DFT results

## Co2Fe (space group I4/mcm), (101) surface, 5.1 Å film
GGA-PBEsol results
work function Φ: 4.50 eV

## SiS2, Ga substituting for Si in a sheet, 6.25% Ga
r²SCAN results
work function Φ: 6.60 eV

## eta-AuSn4 (space group Ccce), (100) surface, 6.6 Å film
HSE06 results
work function Φ: 4.19 eV

## neptunium dodecaboride (space group Fm-3m), (001) surface, 11.1 Å film
v2-sregTM results
work function Φ: 5.12 eV

## tantalum diboride (space group I41/amd), (100) surface, 9.5 Å film
AM05 results
work function Φ: 4.81 eV
measured: TaB2 (P6/mmm): work function 4.06 eV (extrapolated to 0 K from linear high-temperature dependence)

## Sc3Ru2Cu (space group P4/mmm), (110) surface, 9.1 Å film
vdW-DF-C09 results
work function Φ: 3.65 eV

## La2PdCu (space group Amm2), (010) surface, 3.9 Å film
GGA-PBEsol results
work function Φ: 2.61 eV

## TaMoSi, film with its surfaces parallel to the (010) planes, about 12 Å thick ({100} on the underlying tetragonal axes), with Ti for the outermost Ta
HSE06 results
remark: doubtful
work function Φ: 3.89 eV

## Fe4Pt2Pd2Ni (space group C2/m), (100) surface, 16.1 Å film
GGA-PBEsol results
work function Φ: 4.60 eV

## PtAu4Ag4 (space group I4/mmm), (100) surface, 8.5 Å film
GGA-PBEsol results
work function Φ: 4.55 eV

## TiTe4, (110) film, about 14 Å thick, with S for the outermost Te
r²SCAN results
work function Φ: 4.81 eV

## Hf3ZrS2Se6, neutral Se vacancy (site 6 of 6) in a sheet, 36-atom cell
r2SCAN+rVV10 results
work function Φ: 4.82 eV

## Ti2Ta2Zn (space group Fmmm), (010) surface, 6.5 Å film
HSE06 results
work function Φ: 4.50 eV

## Ta4NbMo5 (space group P4/mmm), (101) surface, 9.4 Å film
GGA-PBEsol results
work function Φ: 3.99 eV

## ZrIr2In (space group I4/mmm), (100) surface, 4.3 Å film
v2-sregTM results
work function Φ: 4.09 eV

## ZrNiAuAl, (10-10) film, about 11 Å thick
HSE06 results
work function Φ: 3.75 eV

## CsSnBi (space group P63mc), (10-10) surface, 7.9 Å film
r²SCAN results
work function Φ: 3.20 eV

## V11Co (space group Immm), (001) surface, 18.4 Å film
r²SCAN results
work function Φ: 4.83 eV

## Nb4C2SiGe (space group P-6m2), (11-20) surface, 6.4 Å film
HISS results
work function Φ: 4.03 eV

## AgIn8 (space group I4/mmm), (100) surface, 9.8 Å film
GGA-PBEsol results
work function Φ: 3.91 eV

## VMo (space group Fd-3m), (110) surface, 12.9 Å film
r2SCAN+D3(BJ)-ATM results
work function Φ: 4.70 eV

## Sr2Sn2Bi, (110) film, about 9 Å thick (on the ordered crystal's own axes), with In for the outermost Sn
TM results
work function Φ: 3.06 eV

## CrZrCN (space group R3m), (11-20) surface, 4.7 Å film
LDA results
remark: not the ground state
work function Φ: 3.86 eV

## Zr2TiMoSe8 (space group C2/m), ultrathin sheet, 2 layers
r2SCAN+rVV10 results
work function Φ: 5.43 eV

## HfAu2Zn (space group Fm-3m), (110) surface, 9.2 Å film
OFR2 results
work function Φ: 4.50 eV

## Ta4CoP (space group P4/mcc), (101) surface, 5.7 Å film
GGA-PBEsol results
work function Φ: 4.22 eV

## LaYGa2 (space group P4/mmm), (110) surface, 5.1 Å film
optB88-vdW results
work function Φ: 3.18 eV

## WRu6Al5 (space group Cmmm), (010) surface, 19.0 Å film
MGGAC results
work function Φ: 4.77 eV

## Hf8Sn (space group I4/mmm), (100) surface, 14.2 Å film
GGA-PBEsol results
work function Φ: 3.59 eV

## Mg4Pd2GaAl (space group P-6m2), (11-20) surface, 6.6 Å film
r²SCAN results
work function Φ: 4.06 eV

## Cu2Sn3 (space group P63/mmc), (0001) surface, 12.6 Å film
r²SCAN results
work function Φ: 4.31 eV

## TiIr5 (space group Cmmm), (100) surface, 7.6 Å film
rev-vdW-DF2 results
work function Φ: 5.25 eV